formula	symmetry	system	functional	remark	theoretical surface band gap [eV]
NaCr3O8	C2/m	(10-1) surface, ending in 2 O over 2 O and Cr	r2SCAN+U	-	1.57
CaMg5As4	P-3m1	(10-12) surface, ending in Mg over Mg and As	DFT (r2SCAN)	-	1.51
chalcostibite copper antimony disulphide	-	(001) slab, Sb-terminated, with S beneath	r2SCAN+rVV10	-	0.77
Tl2MnF5·H2O	#63	(010) slab, O-terminated, with 2 H, 2 F, 2 Tl and Mn2F6 beneath	r2SCAN+U+rVV10	-	1.94
Au2Sb3Xe2F19	#2	(11-1) slab, F-terminated, with F and F beneath	r2SCAN+rVV10	-	0.98
Ba2CaCu2HgO6 (Hg1212)	#123	(103) slab, terminated by half a layer of CaHg, with CuO beneath	DFT (r2SCAN)	-	0.00
Ba2SiTe4	#11	(10-1) slab, Ba-terminated, with Te beneath	r2SCAN+rVV10	-	1.41
spinel Sc2ZnO4	-	(100) slab, terminated by half a layer of Zn, with Sc2O4 beneath	DFT (r2SCAN)	-	3.46
BaMg2Sb2	P-3m1	(0001) surface, ending in half a plane of Ba over Sb	r2SCAN+rVV10	The ionisation energy lies outside the usual range, so it may be wrong	0.78
Sc3AlO6	R-3	(21-34) surface, ending in ScO over ScO2	DFT (r2SCAN)	-	3.62
Mg5NiO6	C2/m	(10-1) surface, ending in Mg5NiO6 over Mg5NiO6	r2SCAN+U	-	3.33
Y2Mn2O7	Fd-3m	(211) surface, ending in half a plane of YMn over 2 O	r2SCAN+U	-	0.56
TbCsP4O12	#4	(001) slab, terminated by O (out of 3 O), with P, 2 O (out of 3 O) and CsO beneath	DFT (r2SCAN)	4f levels left out	5.72
Sr2MnMoO6	I4/m	(001) surface, ending in half a plane of Sr over O	r2SCAN+U	-	0.76
monoclinic CuNb2O6	P21/c	(010) surface, ending in half a plane of Cu over O, O, Nb, O, O, Nb, O, O, Cu and O	DFT (r2SCAN)	-	0.51
MgB2C2	#58	(110) slab, B-terminated, with C and B beneath	DFT (r2SCAN)	-	0.30
C2H5AgN2O5 (glycine silver nitrate)	#14	(010) slab, Ag-terminated, with O beneath	r2SCAN+rVV10	-	2.86
beta-trilithium tantalate	#15	(001) slab, Li3TaO4-terminated, with Li3TaO4 beneath	DFT (r2SCAN)	-	4.66
AgOF	#2	(010) slab, F-terminated, with Ag beneath	DFT (r2SCAN)	-	0.35
Zn3MgTe4	#121	(102) slab, Zn3MgTe4-terminated, with Zn3MgTe4 beneath	r2SCAN+rVV10	-	2.01
KCuO2 (potassium cuprate(III))	#63	(010) slab, K-terminated, with 2 O beneath	DFT (r2SCAN)	-	1.27
CuBa2F6	#64	(110) slab, F-terminated, with Ba beneath	DFT (r2SCAN)	-	1.65
RbPrTe4	P4/nbm	(101) surface, ending in Te over Te	r2SCAN+rVV10	4f levels left out	0.47
NiTiO3	R3c	(11-20) surface, ending in O over O and O	r2SCAN+U	-	2.67